Computed values

Formula & System & Method & Remark & Result \\
\hline
OH-terminated α-cristobalite SiO2(101) with 4.9 OH nm⁻² as single silanols & reaction O-SiH3* + tBuOH → O-SiH2(OtBu)* + H2 (co-reactant's ligand exchange; following O-H* + SiH3(NiPr2) → O-SiH3* + HNiPr2; the grafted Si is bonded to one O of the surface), 1.63 nm² surface cell & HSE06-D3(BJ)//r²SCAN+rVV10 & - & theoretical HOMO–LUMO gap of the thin slab before reaction (including surface states) 7.51 eV; vacuum-referenced highest occupied level of the unreacted slab -8.86 eV; slab LUMO energy relative to vacuum before the reaction step -1.35 eV; theoretical electronic gap of the thin slab model with its surface states in the TS structure 5.84 eV; theoretical HOMO–LUMO gap of the thin slab after reaction (including surface states, any gaseous by-product removed) 6.90 eV; energy of the slab's highest occupied state with respect to vacuum after reaction and desorption of any gaseous byproduct -7.84 eV \\
bare amorphous Al2O3 & etch step *AlBr2 + HBr(g) → *AlBr2-Br + H (on 1 Br) (HBr splitting its H-Br bond; once the site has reacted with 2 HBr), at a site with one Al that starts bonded to O at 1.70, O at 1.78, O at 1.83 and Br at 2.29 Å, 1.11 nm² cell & HSE06-D3(BJ)//r²SCAN+rVV10 & one patch of a glass that a learned potential made; the reference surface relaxed to a lower form; the site starts with other ligands than the equation's & theoretical HOMO–LUMO gap of the thin slab before the step, including surface states 5.20 eV; vacuum-aligned HOMO level of the starting slab -8.08 eV; lowest unoccupied level of the slab relative to the vacuum level before reaction -2.89 eV \\
fluorinated Ia-3 In2O3(111) carrying 10.1 F per square nanometre & etch step *InF3 + *O + HF(g) + HF(g) → *InF3-F + *O-H + HF(g) (HF splitting its H-F bond over InF3 and O, with a second HF as the proton's relay), at a site with one In that starts bonded to O at 2.09, O at 2.17, O at 2.29, F at 2.11, F at 2.16 and F at 2.24 Å, 1.78 nm² cell & HSE06-D3(BJ)//r²SCAN+rVV10 & one edge is a state of the slab's back; the saddle covers only a later part of the step; the surface has many forms, and lower ones may exist & theoretical thin-slab bandgap (transition state, surface states included) 2.52 eV \\
H-terminated Ge(111) (one H per surface Ge atom) & etch step (*Ge)GeH2Cl → *GeH + GeHCl(g) (GeHCl leaving), 1.25 nm² supercell & r²SCAN+rVV10 & its k-points omit Γ, so the gap may be too wide & theoretical HOMO–LUMO gap of the thin slab before the step, including surface states 1.49 eV; theoretical HOMO–LUMO gap of the thin slab after the step (including surface states, any gaseous product removed) 1.49 eV \\
β-Si3N4(0001) with 6.0 OH and 6.0 NH per nm² & etch step (*N)2(*NH)Si(OH) + HF(g) + NH3(g) → (*N)2(*NH)SiF + H2O(g) + NH3(g) (HF replacing OH, with NH3 as the proton's relay), 1.50 nm² cell & HSE06-D3(BJ)//r²SCAN+rVV10 & one edge is a state of the slab's back; the surface is metastable, as it has a lower form & theoretical HOMO–LUMO gap of the thin slab before the step, including surface states 5.01 eV; vacuum-aligned HOMO level of the starting slab -7.26 eV; lowest unoccupied level of the slab relative to the vacuum level before reaction -2.25 eV; theoretical HOMO–LUMO gap of the thin slab after the step (including surface states, any gaseous product removed) 4.99 eV; E_HOMO − E_vac of the slab (after the step, any gaseous product desorbed) -7.23 eV; vacuum-aligned lowest unoccupied level of the product slab, free of gaseous products -2.24 eV \\
adsorbate-free AlAs(001)-c(4×4)β & reaction SiH4(g) → SiH3* + H* (dissociative adsorption) at the two atoms of one dimer (bare As and bare As), dimer in the middle of its block, 1.28 nm² surface cell & r²SCAN+rVV10 & its k-points omit Γ, so the gap may be too wide & theoretical HOMO–LUMO gap of the thin slab before reaction (including surface states) 1.17 eV; theoretical electronic gap of the thin slab model with its surface states in the TS structure 1.06 eV \\
AlN(10-10), with one OH on each top Al and one H on each top N & etch step *Al + *OH + HF(g) + NH3(g) → *Al-F + H2O(g) + NH3(g) (HF turning OH into H2O, with NH3 as the proton's relay), 0.93 nm² cell & HSE06-D3(BJ)//r²SCAN+rVV10 & the surface is metastable, as it has a lower form & theoretical HOMO–LUMO gap of the thin slab before the step, including surface states 5.85 eV; vacuum-aligned HOMO level of the starting slab -7.55 eV; lowest unoccupied level of the slab relative to the vacuum level before reaction -1.69 eV; theoretical HOMO–LUMO gap of the thin slab after the step (including surface states, any gaseous product removed) 5.88 eV; E_HOMO − E_vac of the slab (after the step, any gaseous product desorbed) -7.77 eV; vacuum-aligned lowest unoccupied level of the product slab, free of gaseous products -1.89 eV \\
H-terminated Si(110) (one H per surface Si atom) & etch step (*Si)(*SiH)SiBr2 + Br2(g) → (*SiH)SiBr3 + *SiBr (Br2 breaking the Si-Si back bond; once the site has reacted with 1 HBr), 1.25 nm² supercell & HSE06-D3(BJ)//r²SCAN+rVV10 & its k-points omit Γ, so the gap may be too wide; the group breaks off before the etchant binds & theoretical thin-slab bandgap (transition state, surface states included) 1.33 eV \\
pristine GaAs(110) & etch step (*AsH)(*F)GaF2 → the surface without it + GaF3(g) (GaF3 leaving; once the site has reacted with 3 HF), 1.35 nm² supercell & HSE06-D3(BJ)//r²SCAN+rVV10 & its k-points omit Γ, so the gap may be too wide & theoretical HOMO–LUMO gap of the thin slab before the step, including surface states 2.10 eV; vacuum-aligned HOMO level of the starting slab -6.24 eV; lowest unoccupied level of the slab relative to the vacuum level before reaction -4.14 eV; theoretical HOMO–LUMO gap of the thin slab after the step (including surface states, any gaseous product removed) 2.06 eV; E_HOMO − E_vac of the slab (after the step, any gaseous product desorbed) -5.41 eV; vacuum-aligned lowest unoccupied level of the product slab, free of gaseous products -3.35 eV \\
Si0.5Ge0.5(100) surface with OH on the Si atom and H on the Ge atom of every dimer, on alternating sides of the dimer row & etch step (*Ge)2(*GeH)Si(OH) + HF(g) → (*Ge)2SiF(OH) + *GeH2 (HF breaking the Si-Ge dimer bond), site: Si, initial bonds: O 1.66 Å, Ge 2.39 Å, Ge 2.39 Å, Ge 2.46 Å, bond broken: 2.46 Å, cell area: 1.22 nm² & HSE06-D3(BJ)//r²SCAN+rVV10 & its k-points omit Γ, so the gap may be too wide; one random arrangement of the alloy & theoretical HOMO–LUMO gap of the thin slab before the step, including surface states 1.89 eV; vacuum-aligned HOMO level of the starting slab -4.99 eV; lowest unoccupied level of the slab relative to the vacuum level before reaction -3.10 eV; theoretical thin-slab bandgap (transition state, surface states included) 1.91 eV; theoretical thin-slab energy gap with the products still on the surface, taking surface states into account 1.93 eV \\
fluorinated wurtzite ZnO(10-10), with 11.9 F per nm² & etch step *ZnF + *O + HF(g) + HF(g) → *ZnF-F + *O-H + HF(g), where F is shared with Zn and Zn (HF splitting its H-F bond over ZnF and O, with a second HF as the proton's relay), at a site with one Zn that starts bonded to O at 1.88, O at 1.93, O at 1.99 and F at 2.05 Å, 1.34 nm² cell & HSE06-D3(BJ)//r²SCAN+rVV10 & the surface is metastable, as it has a lower form & theoretical HOMO–LUMO gap of the thin slab before the step, including surface states 3.03 eV; vacuum-aligned HOMO level of the starting slab -8.91 eV; lowest unoccupied level of the slab relative to the vacuum level before reaction -5.89 eV; theoretical HOMO–LUMO gap of the thin slab after the step (including surface states, any gaseous product removed) 2.96 eV; E_HOMO − E_vac of the slab (after the step, any gaseous product desorbed) -8.60 eV; vacuum-aligned lowest unoccupied level of the product slab, free of gaseous products -5.64 eV \\
GaN(10-10) with each surface Ga terminated by one F and each surface N by one H & etch step *NH + HF(g) → F (on 1 Ga) + *NH-H (HF splitting its H-F bond), 0.99 nm² supercell & r²SCAN+rVV10 & the product has a lower form & theoretical thin-slab energy gap with the products still on the surface, taking surface states into account 2.90 eV \\
hydroxylated monoclinic ZrO2(-111) surface bearing 2.3 terminal OH, 2.3 bridging OH and 2.3 H2O per nm² & reaction O-H* + AlCl3 → O-AlCl2* + HCl (first ligand exchange), 1.33 nm² surface cell & r²SCAN+rVV10 & - & theoretical HOMO–LUMO gap of the thin slab before reaction (including surface states) 4.48 eV \\
amorphous InGaZnO4 surface with 6.9 OH groups per square nanometer & reaction O-H* + SnCl4 → O-SnCl3* + HCl (first ligand exchange), 1.16 nm² surface cell & r²SCAN+rVV10 & one patch of a glass that a learned potential made & theoretical HOMO–LUMO gap of the thin slab before reaction (including surface states) 1.87 eV \\